Simulation summary

The reaction [C4H9S]* + Ru(EtCp)2 → EtCp* + [C4H9S]Ru(EtCp) (Ru(EtCp)2 = bis(ethylcyclopentadienyl)ruthenium) at a full inhibitor layer of butanethiol (bound by BuSH → C4H9S* + ½ H2; 6.1 per nm²) on bare W(110) surface (1.48 nm² cell, gas at 10 Pa) was studied in transition-state theory on r2SCAN+rVV10 (remark: not checked against measurements; an inhibitor lifts off the surface, over an unknown barrier; from a constrained structure, not a true saddle; its electronic state is in doubt; with estimated vibrations), where its log10(A / s⁻¹) for the reaction from the adsorbed state at 250 °C equals 12.6 and its log10 of the rate constant from the adsorbed state in s⁻¹ at 250 °C equals -63.2.
Within r2SCAN+rVV10, the reaction [C5H7O2]* + MoCl5 → Cl* + [C5H7O2]MoCl4* at a full inhibitor layer of acetylacetone (enol) (bound by Hacac + OH* → C5H7O2* + H2O; 3.3 per nm²) on amorphous HfO2 film surface with an areal OH density of 6.7/nm² (1.19 nm² cell) (remark: not checked against measurements; an electron may have moved between the precursor and the surface; one patch of a glass that a learned potential made; the adsorbed precursor is ionized, so this holds only at about one per cell) is found to have an energy barrier with respect to the adsorbed state of 1.44 eV.
Within optB88-vdW//r2SCAN+rVV10, the reaction MoCl5 → MoCl4* + Cl* at a full inhibitor layer of benzoic acid (bound by PhCOOH → C7H5O2* + ½ H2; 5.6 per nm²), less one molecule per cell, on clean TiN(100) (1.78 nm² cell) (remark: not checked against measurements) is found to have an energy of the adsorbed products relative to the separated reactants of -1.53 eV.
The reaction Mo(CO)2(NO)* + H2 → MoH(CO)2(NO)* + H* (with that H on an atom that held the fragment) on methylated amorphous SiO2 (a model of SiOCH), with 2.8 Si-CH3 and 1.4 OH per nm², carrying the product of O-H* + Mo(MeCp)(CO)2(NO) → O-Mo(CO)2(NO)* + MeCpH (1.45 nm² cell, gas at 10 Pa) was studied in transition-state theory on rev-vdW-DF2//r2SCAN+rVV10 (remark: not checked against measurements; one patch of a glass that a learned potential made; the product can fall back, so it assumes a further step that takes 1 s; the slab may have a lower form; with estimated vibrations), where its log₁₀ of the net reaction rate per surface site (s⁻¹) at 150 °C, side reactions ignored equals -21.7, its log₁₀ of the net reaction rate per surface site (s⁻¹) at 250 °C, side reactions ignored equals -19.7, its log₁₀ of the net reaction rate per surface site (s⁻¹) at 350 °C, side reactions ignored equals -18.4 and its log₁₀ of the net reaction rate per surface site (s⁻¹) at 450 °C, side reactions ignored equals -17.5.
The reaction HfI4 → HfI3* + I* at a full inhibitor layer of butylphosphonic acid (bound by BuPO3H2 → PC4H10O3* + ½ H2; 5.4 per nm²) on bare Cu(111) (1.48 nm² cell, gas at 10 Pa) was studied in transition-state theory on rev-vdW-DF2//r2SCAN+rVV10 (remark: not checked against measurements; a higher saddle may lie on the way; a surface atom is drawn up, over an unknown barrier; an inhibitor lifts off the surface, over an unknown barrier; an unconfirmed saddle; includes a rearrangement of the surface; the inhibitors move aside, over an unknown barrier; with estimated vibrations), where its Arrhenius parameter E_a for the rate constant from the adsorbed state at 250 °C equals 0.29 eV, its log10 of the rate constant from the adsorbed state in s⁻¹ at 250 °C equals 9.9 and its log10 of the forward rate per site in s⁻¹ at 250 °C, ignoring the reverse reaction equals -1.8.
Within r2SCAN+rVV10, dicarbonyl(cyclopentadienyl)cobalt adsorbed on a full inhibitor layer of acetic acid (bound by AcOH → C2H3O2* + ½ H2; 7.6 per nm²) on bare Ru(0001) (1.57 nm² cell) (remark: not checked against measurements) is found to have a molecular adsorption energy (negative if bound) of -0.48 eV.